Calculated properties

LAK on r2SCAN geometries gives an O atom (bonded to 1 Ga and 3 Zn; 3.43 Å from the defect) at interstitial H (charge -1; as H on metal; nearest metals Zn at 1.7 Å, In at 1.9 Å, Zn at 2.6 Å, Zn at 3.4 Å and Ga at 3.4 Å) in non-crystalline InGaZnO₄ (remark: such values missed their lab check; a learned potential made the glass; usually not the lowest form at this charge) an electric quadrupole coupling constant C_Q of the O-17 nucleus of -1.96 MHz.